Simulation summary

FeCa$_2$N$_2$ in C2/m, (001) surface plane, t$_{film}$ = 16.9 Å by DFT (PBEsol) (remark: not the ground state) → N(E) within ~0.2 eV of E$_F$ 0.278 states/eV per atom, DOS spin polarization near E$_F$ 2.98 %, maximum spin magnetic moment on a single atom 1.581 Bohr magnetons
AlCuCo in P3m1, $\mathrm{Pt_{Cu}}$ center, 25% Pt substitution by DFT (r2SCAN) → N(E) within ~0.4 eV of E$_F$ 0.500 states/eV per atom, DOS spin polarization near E$_F$ -31.55 %, total magnetization of the cell 5.819 Bohr magnetons, maximum spin magnetic moment on a single atom 1.553 Bohr magnetons
Ga$_6$ZnCa$_2$ in C2/m by HISS → calculated band gap E$_g$ 0.00 eV
φ-AgIn2 in I4/mcm, Sc substituting for Ag, 1 in 8 by HSE03 → N(E) within ~0.4 eV of E$_F$ 0.403 states/eV per atom
La$_2$Cu$_2$GeSn in P$\bar{6}$m2, (11$\bar{2}$0) surface plane, t$_{film}$ = 4.4 Å by DFT (PBEsol) → WF 3.64 eV
calcium metavanadate in C2/m by DFT (r2SCAN) → ΔH$_f$ -2.84 eV/atom; vs experiment: formation enthalpy = -2329.3 kJ/mol, or -2.6824 eV/atom (single crystal, 298 K)
Au$_4$Nb in I4/m by DFT (PBEsol) → c$_{33}$ 217.1 GPa, c$_{44}$ 42.92 GPa, VRH Poisson's ratio 0.421, aggregate compressional wave velocity V$_P$ 3.672 km s⁻¹, isotropic aggregate V$_S$ 1.358 km s⁻¹, θ$_D$ from elastic constants 178.7 K
Rh$_6$VZr in P4/mmm, $\mathrm{W_{V}}$ center, substitution level 1/4 by hybrid DFT (HSE06) → N(E) within ~0.4 eV of E$_F$ 0.451 states/eV per atom
K2ScBiTe4 in P2/m, Sn substituting for Bi, 1 in 4 by PET-OMat-S (machine-learned potential) → substitution energy E$_{sub}$ 0.17 eV
Sb$_4$STe$_5$ in Cm by SevenNet-0+D3(BJ) (machine-learned potential) → wavenumber of the lowest-lying optical phonon at the Brillouin zone centre (negative if imaginary) 22.90 cm-1
PtK$_2$RbO$_4$ in I$\bar{4}$m2, (100) surface plane, t$_{film}$ = 15.8 Å by hybrid DFT (HSE06) → WF 4.88 eV
TiRuIrSn in I-4m2, Bi substituting for Sn, 1 in 8 by vdW-DF2 (remark: doubtful: it includes the strain energy of another functional's geometry) → substitution energy E$_{sub}$ 1.61 eV
Hg$_2$Zn$_3$Se$_2$Te$_3$ in Imm2 by DFT (r2SCAN) → ΔH$_f$ -0.47 eV/atom
GaRbCs$_2$F$_6$ in Fm$\bar{3}$m, (110) surface plane, t$_{film}$ = 9.7 Å by hybrid DFT (HSE06) → ⟨d$_{NN}$⟩ 2.207 angstrom, film thickness measured between the outermost atomic centers 8.875 angstrom, minimum distance between any two atoms 1.862 angstrom
YPd2Si2 in I4/mmm, (100) surface, 8.2 Å film by hybrid DFT (HSE06) (remark: doubtful: it includes the strain energy of another functional's geometry) → surface energy σ 1.68 J/m2
Sn$_2$Ni$_4$Ca in I4/mcm, $\mathrm{Fe_{Ni}}$ center, substitution level 1/16 by r2SCAN+rVV10 (remark: doubtful) → total magnetization of the cell 3.786 Bohr magnetons